Ga1 La1 Pd2 (10-10) surface [P63/mmc], 11.4-Å-thick slab by HSE06 hybrid DFT -> DOS near E_F (about ±0.2 eV) 0.476 states/eV per atom
Cu1 Ga1 Pt4 (100) surface [C2/m], 16.5-Å-thick slab by vdW-DF2 -> DOS near E_F (about ±0.2 eV) 0.604 states/eV per atom
RhPd5 [P4/mmm], (110) surface, 3.9 Å film by DFT (PBEsol) (remark: doubtful) -> DOS near E_F (about ±0.2 eV) 2.067 states/eV per atom
As1 Ni5 Zn2 [I4/mmm] by rMS-RPBEl -> DOS near E_F (about ±0.2 eV) 0.817 states/eV per atom
Hf1 Mg1 Sb1 [P4/nmm] by r2SCAN-L -> DOS near E_F (about ±0.2 eV) 0.291 states/eV per atom
tetragonal MoGe2 (100) surface, 8.2-Å-thick slab by r2SCAN meta-GGA -> DOS near E_F (about ±0.2 eV) 0.595 states/eV per atom
Mg1 Sr2 Zn1, film, in (110) orientation,, thickness ≈ 14 Å, indices referred to the ordered cell, Cd substituted for the outermost Zn by r2SCAN meta-GGA -> DOS near E_F (about ±0.2 eV) 0.823 states/eV per atom
B2 Mo1 Sc1 (010) surface [Amm2], 9.7-Å-thick slab by rev-vdW-DF2 -> DOS near E_F (about ±0.2 eV) 0.674 states/eV per atom
Sb1 Sc2 Te1 (110) surface [P4/mmm], 5.8-Å-thick slab by DFT-LDA -> DOS near E_F (about ±0.2 eV) 0.653 states/eV per atom
Bi1 Zr8 (001) surface [I4/mmm], 6.3-Å-thick slab by r2SCAN+SOC -> DOS near E_F (about ±0.2 eV) 1.204 states/eV per atom
Ir2 Y5, film, in (001) orientation,, ~7 Å thick, outermost Ir replaced by Co by DFT (PBEsol) -> DOS near E_F (about ±0.2 eV) 1.115 states/eV per atom
VPt3Zn2, (110) film, about 8 Å thick ({110} on the underlying tetragonal axes), with Pd for the outermost Pt by DFT (PBEsol) -> DOS near E_F (about ±0.2 eV) 0.591 states/eV per atom
Ga1 Ge1 Pt2 Y1 (100) surface [P4/nmm], 8.3-Å-thick slab by r2SCAN meta-GGA (remark: doubtful) -> DOS near E_F (about ±0.2 eV) 0.451 states/eV per atom
Ge2 Mo1 Si4 W2 (110) surface [I4mm], 9.1-Å-thick slab by rMS-RPBEl -> DOS near E_F (about ±0.2 eV) 0.533 states/eV per atom
Ir1 Nb2 Pd1 Si2 (010) surface [Pmc21], 7.3-Å-thick slab by DFT (PBEsol) -> DOS near E_F (about ±0.2 eV) 0.775 states/eV per atom
Co2 Mo1 Pt1, film, in (100) orientation,, ~7 Å thick, outermost Co replaced by Ir by HSE06 hybrid DFT -> DOS near E_F (about ±0.2 eV) 0.446 states/eV per atom, spin polarization near the Fermi level -3.14 %, largest on-site spin moment 2.147 Bohr magnetons
Al5 Ni4 Ru1 (101) surface [P4/mmm], 11.4-Å-thick slab by r2SCAN meta-GGA -> DOS near E_F (about ±0.2 eV) 0.546 states/eV per atom
Mo1 S2 Se2 Ta1 [Pmc21], ultrathin sheet, 4-layer-thick film by SG4 -> DOS near E_F (about ±0.2 eV) 0.520 states/eV per atom
LaNiCuAl2 [P4/nmm], (100) surface, 8.4 Å film by HSE06 hybrid DFT -> DOS near E_F (about ±0.2 eV) 0.505 states/eV per atom
Mg1 Pt2 Sc2 (100) surface [P4/mbm], 3.7-Å-thick slab by r2SCAN meta-GGA -> DOS near E_F (about ±0.2 eV) 0.861 states/eV per atom
Pd1 Sc2 Si2 (100) surface [P4/mbm], 9.5-Å-thick slab by HSE06 hybrid DFT -> DOS near E_F (about ±0.2 eV) 0.451 states/eV per atom
Ag1 Cu2 Sb2 Sr1 (10-10) surface [P-3m1], 7.6-Å-thick slab by HISS -> DOS near E_F (about ±0.2 eV) 0.310 states/eV per atom
Ag1 La1 Mg1 Si2 (100) surface [I-4m2], 6.4-Å-thick slab by HSE06 hybrid DFT (remark: doubtful) -> DOS near E_F (about ±0.2 eV) 0.438 states/eV per atom
Ni5 Se2 Sn1 [I4/mmm], ultrathin sheet, number of layers: 1 by rVV10 -> DOS near E_F (about ±0.2 eV) 0.666 states/eV per atom
Sc6NiZn5 [Cmmm], (010) surface, 13.9 Å film by DFT (PBEsol) -> DOS near E_F (about ±0.2 eV) 0.777 states/eV per atom
Al1 Cr2 Fe1 [F-43m] by optB86b-vdW (remark: doubtful) -> DOS near E_F (about ±0.2 eV) 0.767 states/eV per atom, Fermi velocity averaged over the Fermi surface 2.160 10⁵ m/s, spin polarization near the Fermi level -72.38 %, largest on-site spin moment 1.117 Bohr magnetons
Nb2 Pt5 Rh5 (100) surface [C2/m], 5.2-Å-thick slab by HSE06 hybrid DFT -> DOS near E_F (about ±0.2 eV) 0.621 states/eV per atom
Co4 Fe5 Ge1 (100) surface [C2/m], 17.2-Å-thick slab by DFT (PBEsol) -> DOS near E_F (about ±0.2 eV) 0.705 states/eV per atom, spin polarization near the Fermi level -33.77 %, largest on-site spin moment 2.914 Bohr magnetons
CaPd2SiP [I4mm], (100) surface, 8.2 Å film by r2SCAN meta-GGA -> DOS near E_F (about ±0.2 eV) 0.511 states/eV per atom
La3Bi2Te [P-3m1], (11-20) surface, 6.9 Å film by DFT (PBEsol) -> DOS near E_F (about ±0.2 eV) 0.610 states/eV per atom
Pt1 Si2 Zr1 (001) surface [Cmcm], 9.8-Å-thick slab by HISS -> DOS near E_F (about ±0.2 eV) 0.326 states/eV per atom
Mo2 Rh1 V3 (110) surface [P4/mmm], 4.3-Å-thick slab by HSE06 hybrid DFT -> DOS near E_F (about ±0.2 eV) 0.788 states/eV per atom